| Formula | Symmetry | Functional | Remark | Calculated band gap [eV] |
|---|---|---|---|---|
| Cs4InSbBr12 | P4/mmm | DFT-HSE06 | - | 0.96 |
| BaMoF7 | P21/m | DFT-HSE06 | - | 2.06 |
| Li2Mn(AsO4)(CO3) | P21/m | DFT-HSE06 | - | 2.94 |
| C15H14BrN2O3V | Pc | DFT-HSE06 | - | 3.37 |
| TlBi3O4I2 | Amm2 | DFT-HSE06 | - | 2.36 |
| Ba2Po3 | P-1 | r2SCAN+rVV10 | - | 0.70 |
| Mg4In2Bi | Cmcm | DFT-r2SCAN | - | 0.00 |
| K2Na2Eu4Ta2O13 | C2/c | DFT-HSE06 | - | 3.24 |
| Ni11In5 | P2/m | DFT-r2SCAN | - | 0.00 |
| FeCm3O6 | Cmc21 | DFT-HSE06 | - | 3.70 |
| CsCaDyCl6 | P312 | DFT-HSE06 | 4f levels left out | 7.00 |
| Cs3Sm2TbTe6 | C2/m | DFT-HSE06 | 4f levels left out | 1.87 |
| Sr2SmCu2GaO7 | Ima2 | DFT-HSE06 | 4f levels left out | 2.73 |
| Sr2OBrCl | C2/m | DFT-HSE06 | - | 4.85 |
| CaMgSn | Pnma | DFT-HSE06 | - | 0.00 |
| AuZr2S4 | Fd-3m | DFT-HSE06 | - | 0.00 |